Simulation summary

[transition-state theory on r2SCAN+rVV10] pristine (100) surface of TiN, reaction AlHMe2 → AlMe2* + H* (AlHMe2 = hydridodimethylaluminium), lateral cell area 1.16 nm², under 10 Pa of gas (remark: this method missed its lab check on sticking probabilities; with estimated vibrations): log10(ν / s⁻¹) of the reaction out of the adsorbed state at 250 °C = 12.5, log10 of the rate constant from the adsorbed state in s⁻¹ at 250 °C = -4.6
[transition-state theory on r2SCAN+rVV10] amorphous MoO3 with 4.1 × 10¹⁴ OH/cm² (model of Mo native oxide), reaction [C4H9O3P]H* + HfCl4 → [C4H9O3P]HfCl3* + HCl at a full inhibitor layer of butylphosphonic acid (bound by BuPO3H2 + OH* → PC4H10O3* + H2O; 3.4 per nm²), less one molecule per cell,, lateral cell area 1.46 nm², under 10 Pa of gas (remark: not checked against measurements; a structure isn't fully relaxed; from a constrained structure, not a true saddle; one patch of a glass that a learned potential made; the reference layer relaxed to a lower form; with estimated vibrations): log10(ν / s⁻¹) of the reaction out of the adsorbed state at 250 °C = 13.1, log10 of the rate constant from the adsorbed state in s⁻¹ at 250 °C = 7.3
[transition-state theory on r2SCAN+rVV10] non-crystalline Si3N4 with 4.3 surface NH2 and 4.3 surface NH per square nanometer, reaction [C5H7O2]* + Ru(EtCp)(dmpd) → dmpd* + [C5H7O2]Ru(EtCp) (Ru(EtCp)(dmpd) = (2,4-dimethylpentadienyl)(ethylcyclopentadienyl)ruthenium) at a full inhibitor layer of acetylacetone (enol) (bound by Hacac + NH2* → C5H7O2* + NH3; 3.4 per nm²), lateral cell area 1.16 nm², under 10 Pa of gas (remark: not checked against measurements; a structure isn't fully relaxed; from a constrained structure, not a true saddle; its edge-sharing tetrahedra may be unusually reactive; one patch of a glass that a learned potential made; the slab has a lower form; with estimated vibrations): log10(ν / s⁻¹) of the reaction out of the adsorbed state at 250 °C = 14.3, log10 of the rate constant from the adsorbed state in s⁻¹ at 250 °C = -65.0
[transition-state theory on r2SCAN+rVV10] clean (110) surface of tungsten, reaction MoCl5 → MoCl4* + Cl* at a full inhibitor layer of methanethiol (bound by MeSH → CH3S* + ½ H2; 8.1 per nm²), less one molecule per cell,, lateral cell area 1.48 nm², under 10 Pa of gas (remark: not checked against measurements; each molecule is taken to wait as the bound ion; the adsorbed precursor is ionized, so this holds only at about one per cell; the reference layer relaxed to a lower form; with estimated vibrations): log10(ν / s⁻¹) of the reaction out of the adsorbed state at 400 °C = 11.4, log10 of the rate constant from the adsorbed state in s⁻¹ at 400 °C = 2.6
[transition-state theory on r2SCAN+rVV10] bare Mo(110), reaction [C4H9S]* + Mo(CO)6 → [C4H9S]Mo(CO)5* + CO at a full inhibitor layer of butanethiol (bound by BuSH → C4H9S* + ½ H2; 5.9 per nm²), 1.54 nm² cell, gas at 10 Pa (remark: not checked against measurements; a structure isn't fully relaxed; from a constrained structure, not a true saddle; with estimated vibrations): log10(ν / s⁻¹) of the reaction out of the adsorbed state at 250 °C = 10.4, log10 of the rate constant from the adsorbed state in s⁻¹ at 250 °C = -35.9
[transition-state theory on r2SCAN+rVV10] amorphous SiO2 with 4.1 OH/nm², reaction O-[C3H9Si]* + Ru(acac)3 → O-Ru(acac)2* + [C3H9Si]acac (Ru(acac)3 = tris(acetylacetonato)ruthenium) at a full inhibitor layer of (dimethylamino)trimethylsilane (bound by SiMe3(NMe2) + H* → SiC3H9* + C2H7N; 2.8 per nm²), less one molecule per cell,, lateral cell area 1.45 nm², under 10 Pa of gas (remark: not checked against measurements; a higher saddle may lie on the way; crowded by its periodic images; one patch of a glass that a learned potential made; the slab has a lower form; with estimated vibrations): log10(ν / s⁻¹) of the reaction out of the adsorbed state at 250 °C = 10.5, log10 of the rate constant from the adsorbed state in s⁻¹ at 250 °C = -22.7
[transition-state theory on r2SCAN+rVV10] amorphous TiO2 with 4.1 OH/nm², reaction O-[C6H11]* + Hf(NMe2)4 → O-Hf(NMe2)3* + [C6H11]NMe2 (Hf(NMe2)4 = tetrakis(dimethylamido)hafnium) at a full inhibitor layer of 3-hexyne (bound by hexyne + H* → C6H11*; 2.7 per nm²), lateral cell area 1.46 nm², under 10 Pa of gas (remark: not checked against measurements; one patch of a glass that a learned potential made; with estimated vibrations): log10(ν / s⁻¹) of the reaction out of the adsorbed state at 250 °C = 8.8, log10 of the rate constant from the adsorbed state in s⁻¹ at 250 °C = 1.1
[transition-state theory on r2SCAN+rVV10] amorphous Al2O3 with 7.2 OH/nm², reaction O-[C4H12NSi]* + MoCl5 → O-MoCl4* + [C4H12NSi]Cl at a full inhibitor layer of bis(dimethylamino)dimethylsilane (bound by SiMe2(NMe2)2 + H* → SiC4H12N* + C2H7N; 1.8 per nm²), lateral cell area 1.11 nm², under 10 Pa of gas (remark: not checked against measurements; an unconfirmed saddle; one patch of a glass that a learned potential made; other bonds change too; the slab has a lower form; with estimated vibrations): log10(ν / s⁻¹) of the reaction out of the adsorbed state at 400 °C = 10.3, log10 of the rate constant from the adsorbed state in s⁻¹ at 400 °C = 2.4